Calculated properties

HSE06 at r2SCAN's lattice predicts that a complex of an interstitial H atom and a substitutional Pd impurity in Si (Cs geometry, charge q = +1) has a bond length r(H–Si) at the defect centre (64-site cell, one-point Brillouin-zone sampling) of 1.608 angstrom.